{"formula": "melt-quenched amorphous InGaZnO4 (quench rate 3 K/ps)", "case": "O atom (bonded to 1 In, 2 Ga and 1 Zn; to 1 In and 2 Ga without the defect; 2.80 Å from the defect) at an O vacancy holding one H (charge +1; as H on metal; the missing O was bonded to 2 Ga and 2 Zn; nearest metals Zn at 1.6 Å, Zn at 2.2 Å, Ga at 2.3 Å, Ga at 2.6 Å and Ga at 3.5 Å)", "xc": "HSE06 on r²SCAN geometries", "remark": "such values missed their lab check; a learned potential made the glass", "¹⁷O quadrupole coupling C_Q (eQV_zz/h) [MHz]": 5.52}
{"formula": "amorphous In-Ga-Zn oxide (In:Ga:Zn = 1:3:6)", "case": "O atom (bonded to 2 Ga and 1 Zn; 3.93 Å from the defect) at an O vacancy holding one H (charge +1; as H on metal; the missing O was bonded to 2 Ga and 1 Zn; nearest metals Ga at 1.8 Å, Zn at 2.3 Å, Ga at 2.3 Å, Zn at 3.1 Å and Ga at 3.1 Å)", "xc": "HSE06 on r²SCAN geometries", "remark": "such values missed their lab check; a learned potential made the glass", "¹⁷O quadrupole coupling C_Q (eQV_zz/h) [MHz]": 5.96}
{"formula": "amorphous In2O3", "case": "O atom (bonded to 3 In; to 4 In without the defect; 1.65 Å from the defect) at an O vacancy (charge +2; the missing O was bonded to 4 In; nearest metals In at 1.9 Å, In at 2.3 Å, In at 2.6 Å, In at 2.8 Å and In at 3.0 Å)", "xc": "r2SCAN meta-GGA", "remark": "such values missed their lab check; a learned potential made the glass", "¹⁷O quadrupole coupling C_Q (eQV_zz/h) [MHz]": 3.35, "quadrupolar asymmetry parameter ηQ": 0.62}
{"formula": "amorphous In-Zn-O with In:Zn = 1:5", "case": "O atom (bonded to 1 In and 3 Zn; 3.64 Å from the defect) at interstitial H (charge +1; as a hydroxyl; nearest metals Zn at 2.3 Å, Zn at 2.4 Å, Zn at 2.4 Å, Zn at 2.5 Å and Zn at 2.9 Å)", "xc": "LAK on r²SCAN geometries", "remark": "such values missed their lab check; a learned potential made the glass; includes a lasting rearrangement of the glass", "¹⁷O quadrupole coupling C_Q (eQV_zz/h) [MHz]": 1.58}